Formula  Space group  System  Method  Remark  Result
*MoO2Br2 → *MoO2Br + *Br on Mo(321) predosed with boron to 16.2 atoms nm⁻²  -  1.11 nm² cell  RPBE//rev-vdW-DF2  the search may have missed a lower arrangement of the layer; the clean surface's value is doubtful  E_TS(covered) − E_TS(clean), both relative to the gas phase 3.07 eV
YAl3N4  Cm  lead atom occupying an yttrium lattice site, an ordered alloy  DFT-r2SCAN  this charge state isn't settled  QTAIM charge of the Pb atom with the defect in the +1 charge state 1.52 e; QTAIM charge of the Pb atom with the defect in the -1 charge state 0.88 e